First-principles data

Crystal; Symmetry; System; expt.; Theory; Remark; Work function [eV]
nickel digermanide; Fm-3m; (311)-oriented surface, 8.5 Å film; -; PBEsol; -; 4.77
ZrAuGa intermetallic; P63mc; (11-20)-oriented surface, 6.5 Å film; -; optPBE-vdW; -; 4.67
Y2CuTe (yttrium copper telluride); Cmcm; (100)-oriented surface, 8.1 Å film; -; HSE06; -; 3.30
VPt intermetallic; P4/mmm; (110)-oriented surface, 9.4 Å film; -; PBEsol; -; 4.76
La5Sn2Ge (lanthanum tin germanide); Pbam; (010)-oriented surface, 12.7 Å film; -; PBEsol; -; 2.83
Co6PdNi; P3m1; (11-20) surface, 6.3 Å film; -; r²SCAN+rVV10; -; 4.57
VSn2Se6; P-31m; sheet, 1 layer; -; PBEsol; -; 5.85
PtNi2 intermetallic; C2/m; (100)-oriented surface, 11.6 Å film; -; HSE06; doubtful: the cells may be in different spin or electronic states, so their differences needn't come from the stated change; 4.38
PdCu3 intermetallic; -; (100)-oriented slab, about 7 Å thick, with Cd for the outermost Cu; -; LDA; -; 4.42
NiAl6 intermetallic; R-3; (11-20)-oriented surface, 11.0 Å film; -; PBEsol; -; 4.01
FeIr2; P-3m1; (11-20) surface, 6.7 Å film; -; HSE06; -; 4.34
Ca2AgGaN (calcium silver gallium nitride); P21/m; (001)-oriented surface, 7.4 Å film; -; HSE12s; -; 2.43
CoAl3 intermetallic; P63/mmc; (0001)-oriented surface, 15.0 Å film; -; HSE06; -; 3.53
Li2CuSn2 intermetallic; -; (001)-oriented slab, about 10 Å thick, with In for the outermost Li; -; HISS; -; 4.44
Ca2NiCu intermetallic; R3m; (11-20)-oriented surface, 8.1 Å film; -; PBEsol; -; 3.12
BaSr2Mg2In2 intermetallic; R-3m; (11-20)-oriented surface, 13.0 Å film; -; AM05; -; 2.19
Ti4Al intermetallic; Imma; (100)-oriented surface, 8.8 Å film; -; mBEEF; -; 4.20
VCr3 intermetallic; Cmcm; (110)-oriented surface, 9.3 Å film; -; HSE06; -; 3.98
silicon carbide; Amm2; (010)-oriented surface, 6.3 Å film; SiC (4H, P63mc): work function 4.5 eV; vdW-DF3-opt2; -; 4.66
MgY3N (magnesium yttrium nitride); -; (10-10)-oriented slab, about 8 Å thick ({211} on the underlying cubic axes); -; SOGGA; -; 2.87
W7Ag intermetallic; Cmmm; (010)-oriented surface, 11.1 Å film; -; LDA; -; 5.03
Au3Ag4; -; (001) film, about 12 Å thick; -; TM; -; 4.46
Ir8Pt; I4/mmm; (101) surface, 6.9 Å film; -; PBEsol; -; 5.32
Ti3CrRu4; P4/mmm; (110) surface, 6.4 Å film; -; r²SCAN; -; 4.65
CrNi5 intermetallic; P4/mmm; (110)-oriented surface, 8.6 Å film; -; r²SCAN+rVV10; -; 4.74
LaPdIn2 intermetallic; -; (001)-oriented slab, about 11 Å thick, with Sn for the outermost In; -; HISS; -; 4.44
NbPd2 intermetallic; -; (110)-oriented slab, about 9 Å thick; -; vdW-DF3-opt1; -; 4.94
AuCu2Zn intermetallic; -; (110)-oriented slab, about 9 Å thick ({101} on the underlying tetragonal axes); -; r²SCAN; -; 4.89
Mg3Gd intermetallic; Fm-3m; (110)-oriented surface, 5.1 Å film; -; HSE06; not the ground state; 3.41
Bi2PoSe2; R3m; 2D form, 3 layers; -; TASK; doubtful; 6.20
TiIrAl2 intermetallic; I-4m2; (100)-oriented surface, 7.8 Å film; -; HSE06; -; 4.37
L12 Ir3Ta; Pm-3m; (311)-oriented surface, 7.0 Å film; -; r²SCAN+SOC; -; 4.73